Computed values

Task: estimate the rev-vdW-DF2 result for GeSe2 (germanium diselenide) (Pa-3, no. 205).
Answer: S-wave velocity of the polycrystalline material 1.287 km s⁻¹ and θ_D from the mean sound velocity 148.1 K

Q: What does PBEsol give for Ru3Ni (Imm2, no. 44)?
A: The atomic volume is 12.7 Å^3/atom.